crystal & case & functional & remark & Arrhenius-form activation energy for release of the gaseous product from the surface at 250 °C [eV] & log10 of the rate coefficient for desorption of the gaseous product in s⁻¹ at 250 °C \\
\hline
amorphous Si$_{3}$N$_{4}$ film surface with NH$_{2}$ and NH site densities of 4.3 and 4.3 nm⁻², respectively & reaction Ru(chd)(CO)3 → Ru(chd)(CO)2* + CO (Ru(chd)(CO)3 = tricarbonyl(1,3-cyclohexadiene)ruthenium) at a full inhibitor layer of acetic acid (bound by AcOH + NH2* → C2H3O2* + NH3; 4.3 per nm²), less one molecule per cell,, 10 Pa gas pressure, 1.16 nm² cell & transition-state theory on optB88-vdW//r2SCAN+rVV10 & not checked against measurements; its edge-sharing tetrahedra may be unusually reactive; one patch of a glass that a learned potential made; the slab has a lower form; with estimated vibrations & 0.28 & 11.3 \\